Calculated properties

Within PBEsol+DMFT, Nb6Fe7 (R-3m) (on the lattice of Nb6V7) is found to have a maximum dynamically screened moment of a d shell in the paramagnetic state of 1.253 Bohr magnetons, an instantaneous d-shell moment (maximum over sites) of 2.188 Bohr magnetons and a mass enhancement m*/m of 2.379.
Within PBEsol+DMFT, Tl2MnSiSe4 (I-42m) is found to have a maximum dynamically screened moment of a d shell in the paramagnetic state of 4.808 Bohr magnetons and an instantaneous d-shell moment (maximum over sites) of 4.829 Bohr magnetons.
tetragonal HfNi₄Zn₂Ge (No. 123) was studied in PBEsol+DMFT, where its maximum dynamically screened moment of a d shell in the paramagnetic state equals 0.052 Bohr magnetons, its instantaneous d-shell moment (maximum over sites) equals 0.975 Bohr magnetons and its mass enhancement m*/m equals 1.186.
tetragonal ZrTiPd₂ (No. 123) was studied in PBEsol+DMFT, where its maximum dynamically screened moment of a d shell in the paramagnetic state equals 0.204 Bohr magnetons, its instantaneous d-shell moment (maximum over sites) equals 1.631 Bohr magnetons and its mass enhancement m*/m equals 1.111.
NbPt2 (Immm) was studied in PBEsol+DMFT, where its maximum dynamically screened moment of a d shell in the paramagnetic state equals 0.088 Bohr magnetons, its instantaneous d-shell moment (maximum over sites) equals 1.721 Bohr magnetons and its mass enhancement m*/m equals 1.060.
Within PBEsol+DMFT, orthorhombic Mn₃Fe₂Ni₂ (No. 44) (at 15 gigapascals) is found to have a maximum dynamically screened moment of a d shell in the paramagnetic state of 0.863 Bohr magnetons, an instantaneous d-shell moment (maximum over sites) of 2.156 Bohr magnetons and a mass enhancement m*/m of 1.843.
trigonal CoAuCu₃In (No. 156) was studied in PBEsol+DMFT, where its maximum dynamically screened moment of a d shell in the paramagnetic state equals 1.647 Bohr magnetons, its instantaneous d-shell moment (maximum over sites) equals 1.852 Bohr magnetons and its mass enhancement m*/m equals 7.216.
orthorhombic Pt₅Ru (No. 65) was studied in PBEsol+DMFT, where its maximum dynamically screened moment of a d shell in the paramagnetic state equals 0.464 Bohr magnetons, its instantaneous d-shell moment (maximum over sites) equals 1.661 Bohr magnetons and its mass enhancement m*/m equals 1.124.